Computed values

crystal, space group, system, functional, calculated electronic band gap [eV]
La4S4TeSe, C2/m, -, HSE, 2.85
RhIn, R-3m, -, PBEsol+DMFT, 0.00
Sn2S3Se, Ima2, -2% biaxial strain in the (001) plane, HISS, 1.69
HfSnS4, P3m1, -0.75% biaxial strain in the (0001) plane, PBE0-1/3, 3.12